1. magnesium hexafluorostannate (space group Fm-3m): GGA-PBEsol lowest optical phonon at the zone centre (negative if imaginary) -42.03 cm⁻¹, mean electronic relative permittivity 1.956, long-wavelength refractive index (mean over directions) 1.399, birefringence (extraordinary less ordinary index) 0.000